r2SCAN predicts that a defect pair of a native O interstitial and C on the Al site in α-Al₂O₃ (charge -1, C1 symmetry, atom: the defect's C, with 3 O as neighbours) has an on-site force constant (stiffest axis, with all other atoms held) of 114.6 eV/Å², an on-site force constant (middle axis, with all other atoms held) of 43.9 eV/Å² and an on-site force constant (softest axis, with all other atoms held) of 19.7 eV/Å².
r2SCAN predicts that a defect pair of Sn on the Ga site and C on the O site in beta-Ga₂O₃ (charge -1, at a 4-fold site of O and a 6-fold site of Ga, C1 symmetry, atom: the defect's C, with 3 Ga and 1 Sn as neighbours) has an on-site force constant (stiffest axis, with all other atoms held) of 34.2 eV/Å², an on-site force constant (middle axis, with all other atoms held) of 23.0 eV/Å² and an on-site force constant (softest axis, with all other atoms held) of 20.3 eV/Å².